Computed values

MgPtSi (magnesium platinum silicide) (Pnma, No. 62) by DFT-r2SCAN => K0 131 GPa